{"formula": "Ta2O5 (tantalum oxide)", "sg": "Cmmm, No. 65", "xc": "LDA", "formation energy [eV/atom]": -3.16, "experiment": "Ta2O5 (phase not stated): formation enthalpy -489 kcal/mol (298 K)"}
{"formula": "TiMoS4 (titanium molybdenum sulfide)", "sg": "Pm, No. 6", "case": "2D slab, 1 monolayer", "xc": "PBE+D3(BJ)", "formation energy [eV/atom]": -0.98}
{"formula": "Y2Sc5N7 (yttrium scandium nitride)", "sg": "C2/m, No. 12", "xc": "BLYP", "remark": "doubtful: it includes the strain energy of another functional's geometry", "formation energy [eV/atom]": -1.83}
{"formula": "layered LiMoO2", "sg": "R-3m, No. 166", "xc": "PBEsol", "formation energy [eV/atom]": -1.95}
{"formula": "Sn2Si3Ge5C10", "sg": "C2, No. 5", "xc": "MACE-MPA-0 (machine-learned potential)", "formation energy [eV/atom]": 0.29}
{"formula": "MoReS4 (molybdenum rhenium sulfide)", "sg": "C2/m, No. 12", "xc": "PBE+D3(BJ)", "formation energy [eV/atom]": -0.71}
{"formula": "Zr2GeSiO8", "sg": "I-4", "xc": "SevenNet-l3i5+D3(BJ) (machine-learned potential)", "formation energy [eV/atom]": -2.84}
{"formula": "zinc-blende GaSb", "sg": "F-43m", "xc": "PBE", "formation energy [eV/atom]": -0.16, "experiment": "formation enthalpy -41.8 kJ/mol (298 K)"}